Computed values

Cu3AlPt2TaTi [Pmm2]; HSE06 (remark: doubtful: it includes the strain energy of another functional's geometry); energy of formation: -0.40 eV per atom
PbSrK2I6 [Fm-3m]; PET-OMAD-S (machine-learned potential); energy of formation: -1.32 eV per atom
Ag3Pt4 [I4/mmm]; PBEsol; energy of formation: 0.02 eV per atom
PICl6 [P-421m]; r²SCAN-L (remark: doubtful: it includes the strain energy of another functional's geometry); energy of formation: -0.63 eV per atom
ordered Mg0.25Cd0.5Zn0.25S [P-42m]; HSE06; energy of formation: -0.98 eV per atom
GaZnNb [P63/mmc]; r2SCAN; energy of formation: -0.17 eV per atom
ordered PbS0.25Se0.5Te0.25 [R3m]; r²SCAN+rVV10+SOC; energy of formation: -0.53 eV per atom
CrPt4CoP [P4/mmm]; HSE06 (remark: doubtful: it includes the strain energy of another functional's geometry); energy of formation: -0.51 eV per atom
CuNi3O [Pm-3m]; RPA@PBEsol (remark: doubtful: it includes the strain energy of another functional's geometry); energy of formation: -0.13 eV per atom
C12H12I4CuN2 [P-1]; BEEF-vdW; energy of formation: -0.13 eV per atom
Co4Ni3Pd [P2/m]; r2SCAN (remark: doubtful: it includes the strain energy of another functional's geometry); energy of formation: 0.04 eV per atom
AuNi2Sn3 [P63/mmc]; WC (remark: doubtful: it includes the strain energy of another functional's geometry); energy of formation: -0.30 eV per atom
B6N3As2Sb [Cm]; PBEsol; energy of formation: 0.10 eV per atom
TaMg2Se3 [P-3m1]; r2SCAN; energy of formation: -0.86 eV per atom
BiAl3Te2 [I4/mmm]; vdW-DF3-opt1; energy of formation: -0.14 eV per atom
CoRhSr2Si2 [P-4m2]; PBEsol; energy of formation: -0.64 eV per atom
RuPd3GeSi3 [R3]; PBEsol; energy of formation: -0.50 eV per atom
Mg4Co8Al3Si [Pm-3m]; OFR2 (remark: doubtful: it includes the strain energy of another functional's geometry); energy of formation: -0.22 eV per atom
PtLiRbF6 [P-31c]; PBEsol; energy of formation: -2.15 eV per atom
Ag3Mg5 [Cmmm]; PBEsol; energy of formation: -0.18 eV per atom
NbRb3Se2Te2 [Fmm2]; PBEsol+D3(BJ); energy of formation: -0.86 eV per atom
Al5BNP3As2 [Pm]; HSE06; energy of formation: -0.50 eV per atom
ordered MgMnS1.5Se0.5 [R-3m]; r2SCAN (remark: not the ground state); energy of formation: -1.32 eV per atom
Au3Mg4Ge [R-3m]; SCAN (remark: doubtful: it includes the strain energy of another functional's geometry); energy of formation: -0.61 eV per atom